Calculated properties

Compound; Case; Method; Shortest bond from adsorbate N to surface Y [Å]; Shortest bond from adsorbate Zr to surface O [Å]; Maximum adsorption-induced Zr–N bond length change [Å]; Maximum adsorption-induced C–N bond length change [Å]; Largest change in C-C bond length on adsorption [Å]
Zr(NEtMe)4 adsorbed on hydroxylated bixbyite Y2O3(111), with 3.1 bridging OH per nm²; coverage 0.52 per nm², intact; r2SCAN+rVV10; 2.64; 2.18; 0.104; 0.023; 0.012